Calculated properties

We ran MS0 on the Te_Si defect in orthorhombic Ca₃SiO in Imma (1 in 6) (remark: doubtful: it includes the strain energy of another functional's geometry) and found that its energy of substitution is -0.11 eV.
When the Zr_Cu defect in 2H-CuAlO₂ (1 in 8) is calculated with mBEEF (remark: doubtful: it includes the strain energy of another functional's geometry), the energy of substitution is 0.23 eV.
We ran r2SCAN+rVV10 on the S_O defect in cubic RaSrNiWO₆ in F-43m (1 in 24) (remark: not the ground state; doubtful: it includes the strain energy of another functional's geometry) and found that its energy of substitution is 3.86 eV.
We ran PBEsol on the Ga_Al defect (3-fold site) in tetragonal LaRhAl₅ in P4/mmm (1 in 20) and found that its energy of substitution is 0.00 eV.